Simulation summary

| Formula | Symmetry | System | Functional | Remark | Result |
|---|---|---|---|---|---|
| Sc₅PdGa₄(110) | P4/mmm, #123 | slab thickness = 4.7 Å | GGA-PBEsol | - | workfunction 3.7 eV |
| In₂GaAlTe₄(100) | C2, #5 | slab thickness = 7.0 Å | HSE | doubtful: it includes the strain energy of another functional's geometry | surface energy 0.2 J/m2 |
| Mg₃HgS₄ | Pmn2₁, #31 | Ag dopant on a Mg site (site 2 of 2), 1 out of 12 | PET-OMat-S (machine-learned potential) | - | energy of substitution 3.2 eV |
| CdHg₃ZnTe₅ | R3m, #160 | Bi dopant on a Te site (site 4 of 5), 1 out of 20 | PET-OMat-S (machine-learned potential) | - | energy of substitution 1.5 eV |
| In₃Ga₄AlN₈ | P3m1, #156 | - | r²SCAN | - | calculated largest gap near EF 0.512 eV; calculated E_LUMO − E_HOMO 0.512 eV |
| HfIrGa₅ | P4/mmm, #123 | neutral Ga-on-Ir antisite defect, 28-site supercell | r²SCAN | - | mean outward displacement of first-shell atoms from the defect site 0.034 angstrom; maximum displacement of a host atom from its unrelaxed position 0.036 angstrom |
| NaLiTe(010) | Pnma, #62 | slab thickness = 9.1 Å | r²SCAN | - | surface energy 0.4 J/m2 |
| HgGeSe(100) | Pmn2₁, #31 | slab thickness = 11.6 Å | r²SCAN | - | surface energy 0.2 J/m2 |